{"formula": "Ni3S8", "sg": "No. 148", "case": "wavelength: 633, thickness: 200", "xc": "r2SCAN, from the optical spectrum", "Drude plasma frequency [eV]": 2.65}
{"formula": "Mg3In", "sg": "No. 139", "case": "wavelength: 300, thickness: 10", "xc": "PBEsol, from the optical spectrum", "Drude plasma frequency [eV]": 8.16}
{"formula": "Cu7Sn", "sg": "No. 225", "xc": "r2SCAN, from the optical spectrum", "Drude plasma frequency [eV]": 6.50}
{"formula": "PtBeSi", "sg": "No. 62", "xc": "r2SCAN, from the optical spectrum", "Drude plasma frequency [eV]": 4.43}